orthorhombic CrW (Imma), (001)-oriented surface, 12.8 Å thick by DFT-LDA (remark: doubtful: it includes the strain energy of another functional's geometry) => surface energy 3.50 J/m²
orthorhombic Ta2Hf2C3N (Pmmm), neutral tantalum vacancy, supercell size: 32 atoms by r2SCAN+SOC => density of states within about 0.4 eV of the Fermi level 0.207 states/eV per atom
tetragonal FeScGe (P4/nmm), neutral scandium vacancy, supercell size: 24 atoms by DFT (r2SCAN) => mean outward shift of the defect site's first shell of neighbours -0.027 Å, largest shift of a host atom 0.070 Å
tetragonal Pd2Sc3 (P4/mmm) by DFT (r2SCAN) => lattice constant a 3.291 Å, lattice constant c 17.88 Å, density 5.962 g/cm³, mean distance to the nearest neighbour 2.892 Å, shortest distance between two atoms 2.846 Å
triclinic Sn2GeSi9 (P1), substitutional aluminum impurity at the tin site (next to 2 Ge and 2 Si), 1 in every 4 substituted by PET-OMAD-S (machine-learned potential) => substitution energy -0.04 eV
ScOCl, Te substituting for Cl in a sheet, 1 in 8 by mTASK => net spin moment of the cell 1 μB, largest spin moment on one atom 0.521 μB
tetragonal Zr4N5 (I4/m), (100)-oriented surface, 3.6 Å thick by hybrid DFT (HSE06) => calculated band gap 0.00 eV
eulytine (Bi4Si3O12) by hybrid DFT (HSE06) (remark: doubtful: it includes the strain energy of another functional's geometry) => energy of formation -2.09 eV per atom
tetragonal Pt2Ta (I4/mmm), (110)-oriented surface, 9.5 Å thick by DFT (r2SCAN) => mean distance to the nearest neighbour 2.678 Å, distance between the film's outermost nuclei 7.077 Å, shortest distance between two atoms 2.671 Å
orthorhombic MoTiW2Te8 (Pmm2), neutral tellurium-on-tungsten antisite defect (site 1 of 2), supercell size: 24 atoms by HSEsol => density of states within about 0.4 eV of the Fermi level 0.373 states/eV per atom
Ba3Ag8Ga3 (P-1), neutral Ba vacancy (18-fold site), 28-atom cell by DFT (r2SCAN) => mean outward shift of the defect site's first shell of neighbours -0.096 Å, largest shift of a host atom 0.612 Å
rhombohedral In12SeS3 (R-3m) by DFT (PBEsol) => energy of formation -0.21 eV per atom
LaSeO3F (P-1), (100) surface, 9.2 Å film by HSEsol (remark: doubtful: it includes the strain energy of another functional's geometry) => surface energy 0.39 J/m²
tetragonal Ga5Ni4Ru (P4/mmm), (110)-oriented surface, 8.3 Å thick by DFT (PBEsol) => work function 4.83 eV
rhombohedral NiMn3Ta2 (R-3m) by BEEF-vdW => density of states within about 0.4 eV of the Fermi level 0.989 states/eV per atom
Zr3Fe2Cu (P4/mmm), (101) surface, 8.9 Å film by mBEEF => density of states within about 0.2 eV of the Fermi level 0.765 states/eV per atom